Simulation summary

pristine (001) facet of monoclinic-phase ZrO2, etch step HF(g) → F (on 1 Zr) + H (on 1 O) (HF splitting its H-F bond, starting over Zr and O), 1.07 nm² surface cell | r2SCAN+rVV10 (remark: the surface is metastable, as it has a lower form; charges from the smooth valence density) | sum of the Bader charges of the atoms from the gas phase (products adsorbed) -0.07 e
gas-phase dissociative electron attachment e⁻ + GeH2(NMe2) → GeH(NMe2)⁻ + H | B2GP-PLYP-D3(BJ)//ωB97X-D3(BJ) (remark: not checked against measurements) | thermochemical onset at 0 K 1.43 eV
near-interface Si dangling bond with two C and one N back-bonds at nitrided SiO2 on 4H-SiC(11-20), 0.6 Å into the 4H-SiC from interface 2, total charge 0, reaction: Si• + HF → Si-F + H | r2SCAN meta-GGA (remark: one path at one site in one model; not checked against measurements) | IS energy referenced to the separated reactants, neutral dangling bond and gas-phase HF 0.24 eV | apparent reaction barrier measured from the isolated neutral dangling bond and gaseous HF 0.97 eV | final-state energy relative to the isolated neutral dangling bond and gas-phase HF -0.67 eV | E(separated products) − E(separated reactants) -0.65 eV
titanium disilicide (space group Fddd, no. 70), hafnium diffusing by the vacancy mechanism, on the Ti sublattice, in a pair with one Ti vacancy, cell setting with a < b < c | r2SCAN meta-GGA (remark: not checked against measurements) | solute–vacancy binding energy (positive = attractive) 0.07 eV